Computed values

[DFT (PBEsol)] α-cristobalite SiO₂(101) slab bearing 4.9 NH₂ per square nanometer of surface, band of the antisymmetric N-H stretch of NH2 bonded to Hf and Si (one mode per cell) at the reacting site after the step N-H* + HfCl4 → N-HfCl3* + HCl, 1.6 nm² per periodic cell (remark: not checked against measurements; one of several forms of this termination; the product may have lower forms; rough, from few k-points): IR band intensity per simulation cell (sum over both field directions parallel to the surface) = 42 km/mol
[DFT (PBEsol)] (110)-oriented silicon with hydrogen surface termination outside the reaction site, band of the Si-C stretch of CH3 bonded to Si (mixed with the wag of SiH2 bonded to C and Si; one mode per cell) at the reacting site after the step SiH3CH3(g) → SiH2CH3* + H* (at two bonded surface atoms (bare Si and bare Si)), 1.3 nm² per periodic cell (remark: not checked against measurements; the product may have lower forms): infrared intensity I⊥ (per cell, field perpendicular to the surface plane) = 15 km/mol